Calculated properties

When Sr₂Au₃Ge₅ [Ibam] is calculated with r²SCAN, the Au 5d electron count per atom (filled states) is 9.6, the normalized first moment of the occupied Au 5d projected density of states about E_F is -5.26 eV, the Ge 4s electron count per atom (filled states) is 1.6, the normalized first moment of the occupied Ge 4s projected density of states about E_F is -8.52 eV, the Ge 4p electron count per atom (filled states) is 3.0 and the normalized first moment of the occupied Ge 4p projected density of states about E_F is -3.47 eV. When Ca₂Rh₃IrSi₄ [P4̄m2] is calculated with r²SCAN, the 450 nm reflectance is 46 %, the 550 nm reflectance is 57 %, the 633 nm reflectance is 60 % and the 650 nm reflectance is 60 %. We ran r²SCAN+rVV10 on CeTeI [Pmmn] and found that its V/N is 42 Å3/atom. When Ba₅Si₄ [C2/m] is calculated with r²SCAN, the formation enthalpy is -0.5 eV per atom. We ran r²SCAN+rVV10 on CaY₄Bi₅ [Immm] and found that its Im ε_inter at ħω = 0.5 eV is 12, its Im ε_inter at ħω = 0.75 eV is 14, its Im ε_inter at ħω = 1 eV is 15, its Im ε_inter at ħω = 1.25 eV is 16, its Im ε_inter at ħω = 1.5 eV is 12 and its Im ε_inter at ħω = 2 eV is 8.4. When La2NiIr3As4 [P-4m2] is calculated with r²SCAN, the magnetic moment is 0.0 μB per atom. When RbTlSiS₃ [C2/m] is calculated with r²SCAN+rVV10, the energy separation between the two highest valence bands is 0.20 eV. When Cu2NiV3(PO4)6 [P1] is calculated with r²SCAN+U, the P–O nearest-neighbor distance is 1.48 Å, the V–O nearest-neighbor distance is 1.81 Å, the Ni–O nearest-neighbor distance is 1.95 Å and the Cu–O nearest-neighbor distance is 2.02 Å. We ran r²SCAN on TiTaCo2Ir2Zn2 [P-4m2] and found that its avg. Bader vol. (Ti) is 9.0 Å^3, its avg. Bader vol. (Ta) is 12.5 Å^3, its avg. Bader vol. (Co) is 12.6 Å^3, its avg. Bader vol. (Ir) is 20.5 Å^3 and its avg. Bader vol. (Zn) is 11.0 Å^3. We ran r²SCAN on ScCoRu [Imma] and found that its mean net atomic charge of Sc from Bader analysis is 1.55 e, its mean net atomic charge of Co from Bader analysis is -0.45 e and its mean net atomic charge of Ru from Bader analysis is -1.10 e. We ran r²SCAN on Zr₃Ni₂IrZn₃ [P6̄2m] and found that its stiffness matrix element C11 is 232 GPa, its stiffness matrix element C12 is 126 GPa, its stiffness matrix element C13 is 127 GPa, its stiffness matrix element C33 is 158 GPa and its stiffness matrix element C44 is 69.2 GPa. When Th₃N₄ [R3̄m] is calculated with r²SCAN shifted to the HSE06 gap, the ordinary refractive index at 589 nm is 2.92 and the index of refraction for c-polarized light (589 nm) is 2.82.